DFT-r2SCAN predicts that CuPdHf(110) surface [I4mm] (7.1 Å slab) has a surface formation energy of 1.71 J/m².

HISS gives the (110) surface of TaMoNiAl [F-43m] (8.7 Å film) (remark: doubtful: it includes the strain energy of another functional's geometry) a surface formation energy of 2.58 J/m².

DFT-HSE06 predicts that Lu2S2Te(010) surface [Immm] (13.1 Å slab) has a surface formation energy of 0.41 J/m².

DFT-r2SCAN predicts that SnCdS2(11-20) surface [P63mc] (9.9 Å slab) has a surface formation energy of 0.16 J/m².

DFT-HSE06 predicts that RuMnNbTi(110) surface [F-43m] (8.6 Å slab) (remark: doubtful: it includes the strain energy of another functional's geometry) has a surface formation energy of 3.12 J/m².

DFT (LDA) gives In3Zr(100) surface [I4/mmm] (4.2 Å slab) (remark: doubtful: it includes the strain energy of another functional's geometry) a surface formation energy of 1.31 J/m².

PET-MAD-S 1.6 (machine-learned potential) gives the (100) surface of Zr3Se2 [I4/mmm] (3.7 Å film) a surface formation energy of 1.64 J/m².

DFT-PBEsol gives InLaOSe2(110) surface [Aem2] (7.9 Å slab) a surface formation energy of 0.63 J/m².